First-principles data

yttrium orthoniobate (YNbO4) (P21), (001) facet, 10.6 Å thick film
functional: DFT-PBEsol
VBM depth below vacuum: 3.56 eV

GaAl2P3 (I-4m2), (100) surface, 7.8 Å film
functional: HSE06@PBE
VBM depth below vacuum: 6.11 eV

stishovite (SiO2) (P42/mnm), (100) surface, 14.7 Å film
functional: DFT-PBEsol
VBM depth below vacuum: 8.54 eV
measured: SiO2 (amorphous): ionisation energy 9.4 eV

InAlN2 (R3m), (11-20) surface, 6.6 Å film
functional: DFT-PBEsol
VBM depth below vacuum: 5.35 eV

ordered In0.5Ga0.5Se (P63mc), 2D sheet, thickness 1 layer
functional: DFT (LDA)
remark: doubtful
VBM depth below vacuum: 6.02 eV

Si3C2Ge (C2221), (110) surface, 13.6 Å film
functional: HSE06@PBE
VBM depth below vacuum: 5.03 eV

tetragonal InTe (I4/mcm), (101) surface, 5.5 Å film
functional: DFT (LDA)
VBM depth below vacuum: 4.76 eV

SnGeS4, Al substituting for Ge in a sheet, 25% Al
functional: DFT-HSE06
remark: doubtful
VBM depth below vacuum: 7.09 eV

BaGa2As2 (P21/c), (010) facet, 4.9 Å thick film
functional: BLYP+D3
VBM depth below vacuum: 2.91 eV

ordered Ge0.8Si0.2 (C2/m), (100) facet, H-terminated 5.8 Å slab
functional: WC
VBM depth below vacuum: 4.85 eV

β-carborundum, (110) facet, H-terminated 10.8 Å slab
functional: r2SCAN+D3(BJ)
VBM depth below vacuum: 5.30 eV

PbSiCTe (R3m), 2D sheet, thickness 1 layer
functional: HSE06@PBE
remark: doubtful
VBM depth below vacuum: 4.75 eV